Computed values

With rev-vdW-DF2, we obtain for the surface reaction SiCl4_ads → SiCl3_ads + Cl_ads on Ti5Si3(0001), Si/Ti termination (remark: not checked against measurements; the program warned about an electronic state) a surface reaction energy ΔE, each adsorbate in its own cell of -2.46 eV.
With RPBE//r²SCAN+rVV10, we obtain for the reaction Zn-O-H* + TiCl4 → Zn-O-TiCl3* + HCl (next cycle's ligand exchange; following O-H* + ZnMe2 → O-ZnMe* + CH4 and then O-ZnMe* + H2O → O-Zn(OH)* + CH4; the grafted Zn is bonded to one O and one OH of the surface) on α-cristobalite SiO2(101) surface with 4.9 single silanol groups/nm² (1.63 nm² cell) (remark: not checked against measurements) a net energy change from isolated reactants to isolated products at the most favorable site examined of -0.18 eV.
With PBE0-D3(BJ) on r²SCAN+rVV10 geometries, we obtain for the reaction Zr-O + NH3 → Zr-NH2 + H-O of one molecule with one Zr-O bond in glassy Zr2Al2O7 (at one 2.03 Å bond picked for a low transition state and for a low product, with the attacked Zr bonded to 7 O, and the leaving O to 1 Al and 2 Zr at angles of 104° and 129° to the bond) (remark: the same calculation in r2SCAN+rVV10 missed its lab check on reaction energies; a learned potential made the glass; other bonds change too; the search is unsure in glasses with a metal; the attacked bond doesn't fully break) a reaction energy relative to the gas-phase molecule and the pristine glass (negative = exothermic) of 0.47 eV.
With optB88-vdW//rev-vdW-DF2, we obtain for the reaction Co(cyclo[C(CHCH3)CHCHCHCH])(EtCp)* → Co(EtCp)* + cyclo[C(CHCH3)CHCHCHCH]* on Co(0001) (remark: this method puts whole depositions too far uphill; an adsorbate's ring lies on the surface, and has nearly left its metal) a surface reaction energy ΔE, each adsorbate in its own cell of -0.76 eV.
Calculations on the reaction SiH2I2* → SiHI2* + H* on Si-terminated TaSi2(10-12) precovered with 7.9 Br per nm² (1.53 nm² cell) with RPBE//rev-vdW-DF2 (remark: not checked against measurements; the surface itself rearranges; an adsorbed state may be short-lived; it may split as it lands; the layer has a lower arrangement that the search missed; may include a further rebuilding of the surface) yield a surface reaction energy ΔE, each adsorbate in its own cell of 1.65 eV.
With optB88-vdW//rev-vdW-DF2, we obtain for scission of SiH3CH3* into CH3* and SiH3* on Si-terminated TiSi2 (111) in the C54 structure, precovered with 17.6 Ti atoms per nm² (1.36 nm² cell) (remark: not checked against measurements; the program warned about an electronic state; an adsorbed state may be short-lived; it may split as it lands) a surface reaction energy ΔE, each adsorbate in its own cell of -0.52 eV.
Calculations on Ta(CH3O)5(NH)* dissociation into Ta(CH3O)4(NH)* + CH3O* on the nitrogen-terminated (10-11) surface of ε-TaN with RPBE//rev-vdW-DF2 (remark: this method puts whole depositions too far uphill) yield a surface reaction energy ΔE, each adsorbate in its own cell of -1.12 eV.
With optB88-vdW//rev-vdW-DF2, we obtain for the reaction W((CH3)3CN)2(N(CH3)2)2* → W((CH3)3CN)2(CH3NCH2)(N(CH3)2)* + H* on Si-terminated tetragonal WSi2(112) (remark: this method puts whole depositions too far uphill) a surface reaction energy ΔE, each adsorbate in its own cell of -0.01 eV.
With rev-vdW-DF2, we obtain for the reaction Cu(acac)* + H* → Cu* + Hacac* on Al/Cu-terminated η2-CuAl(001) (axes b < c < a) (Hacac: acetylacetone (enol), acac: acetylacetonate) (remark: this method puts whole depositions too far uphill) a surface reaction energy ΔE, each adsorbate in its own cell of 0.26 eV.
Calculations on the reaction Ni(CH2CHCH)* → Ni* + CH2CHCH* on Ni/Si-terminated NiSi(010) (axes b < a < c) with RPBE//rev-vdW-DF2 (remark: this method puts whole depositions too far uphill) yield a surface reaction energy ΔE, each adsorbate in its own cell of 0.03 eV.
With RPBE//rev-vdW-DF2, we obtain for the elementary step CHCCH(O)CHCCH* + * → CHCCHCH(O)CC* + H* on Rh(100) (remark: not checked against measurements) a surface reaction energy ΔE, each adsorbate in its own cell of 0.29 eV.
Calculations on the reaction RuO3(OH)* → RuO3* + OH* on Al/Ru-terminated RuAl(110) with r²SCAN+rVV10//rev-vdW-DF2 (remark: this method puts whole depositions too far uphill; the slab's lower magnetic state isn't used) yield a surface reaction energy ΔE, each adsorbate in its own cell of -0.16 eV.